| Crystal | Space group | Functional | Remark | Magnetization M [μ_B/atom] |
|---|---|---|---|---|
| Ta2Zr2C3 | C2/m | r2SCAN | - | 0.00 |
| TiOF | Pmmn | rev-vdW-DF2 | - | 0.00 |
| InRh2Te | P21/c | r2SCAN | - | 0.00 |
| CsMg4P3 | P4/mmm | HSEsol | - | 0.00 |
| ScZrTi2As2 | I4mm | r2SCAN | - | 0.00 |
| TaTiGaO6 | Pna21 | r2SCAN | - | 0.00 |
| SnCoHo | Pnma | r2SCAN | 4f moments left out | 0.00 |
| half-Heusler RhScTe | - | r2SCANh | - | 0.00 |
| Rb3SeS2 | P-62m | r2SCAN+rVV10 | - | 0.00 |
| AlCo2 | P4/mmm | r2SCAN | - | 0.83 |
| Mg3CaSi4O12 | C2 | r2SCAN | - | 0.00 |
| UCrRbO6 | P21/c | r2SCAN+U | - | 0.00 |